LDA predicts that InGa3SbAs3 (P3m1) (remark: doubtful: it includes the strain energy of another functional's geometry) has a formation energy of -0.22 eV per atom. PBEsol gives Ni$_5$Si (#65) (ferromagnetic order) a formation energy of -0.33 eV per atom. PET-OMat-S (machine-learned potential) gives AuAg4In (Cmmm) a formation energy of -0.09 eV per atom. AM05 predicts that SnZnNa$_2$Se$_4$ (#121) has a formation energy of -0.75 eV per atom. r2SCAN gives CoRu$_3$NbTa$_3$ (#38) a formation energy of -0.25 eV per atom. HSE06 predicts that SnLi$_2$F$_6$ (#162) (remark: doubtful: it includes the strain energy of another functional's geometry) has a formation energy of -2.86 eV per atom. SCAN predicts that Cd$_4$CaBaAs$_4$ (#65) has a formation energy of -0.58 eV per atom. PET-MAD-S 1.6 (machine-learned potential) predicts that Sn$_2$Nb (#139) has a formation energy of 0.00 eV per atom. PBEsol predicts that Cu$_3$Ag$_2$Ru (#156) has a formation energy of 0.24 eV per atom. PBEsol predicts that IrLaMgGe$_2$ (#5) has a formation energy of -0.66 eV per atom. r2SCAN+rVV10 gives Cd$_3$Sr$_2$BaO$_6$ (#5) a formation energy of -2.05 eV per atom. PET-MAD-S 1.6 (machine-learned potential) gives Pb$_3$Hg$_2$SSe$_4$ (#160) a formation energy of -0.38 eV per atom. optB88-vdW gives Hf$_2$SnSSe$_5$ (#8) (remark: doubtful: it includes the strain energy of another functional's geometry) a formation energy of -1.10 eV per atom. HSE06 gives LiRh$_7$ (#225) a formation energy of -0.10 eV per atom. PBEsol predicts that AgCuY$_2$Se$_4$ (#12) (C2/m chemical order, 100% hetero-pairs) has a formation energy of -1.21 eV per atom. PBEsol predicts that Ti$_2$Co$_3$Si (#164) has a formation energy of -0.60 eV per atom. PBEsol gives NiFe$_5$Mn$_2$ (#44) a formation energy of -0.02 eV per atom. SevenNet-0 (machine-learned potential) gives Ni7Sb (P-6m2) a formation energy of -0.05 eV per atom. r2SCAN gives CoNi4Ru3 (Cmm2) (remark: doubtful: it includes the strain energy of another functional's geometry) a formation energy of 0.14 eV per atom. WC predicts that Au$_2$Rh$_2$Ca$_4$CN (#139) has a formation energy of -0.67 eV per atom. HSE06 predicts that Cd$_2$Sn$_2$SeTe$_3$ (#166) (remark: doubtful: it includes the strain energy of another functional's geometry) has a formation energy of -0.36 eV per atom. r2SCAN gives Sc$_3$InN$_4$ (#44) a formation energy of -1.56 eV per atom. PET-OMat-S (machine-learned potential) gives CaCo2As2 (I4/mmm) a formation energy of -0.60 eV per atom. PET-OMat-S (machine-learned potential) gives FeMnNbHf (#216) a formation energy of -0.20 eV per atom.